Q: What does PBEsol on HSE06 geometries give for the complex formed by yttrium incorporated on the hafnium sublattice and the lithium interstitial (Y_Hf–Liᵢ) in monoclinic HfO₂ [P2₁/c, No. 14] (charge -1, spin 1/2, about C1 symmetry, nucleus: Y with 7 O at 2.16 to 2.33 Å, part of the defect, 3.51 Å from the atom with the most spin) (remark: this charge is never the stable one)?
A: The spin-up minus spin-down electron count in the atom's Voronoi cell is 0.002 electrons.

Task: estimate the DD-PBE0 on HSE06 geometries result for gold incorporated on the silicon sublattice (Au_Si) in 4H-SiC [P6₃mc, No. 186] (4H polytype, charge -1, spin 1, on the hexagonal site of Si, about Cs symmetry, nucleus: Si with 4 C at 1.82 to 1.89 Å, 3.16 Å from the atom with the most spin) (remark: the ground state is unsure).
Answer: spin-up minus spin-down electron count in the atom's Voronoi cell 0.003 electrons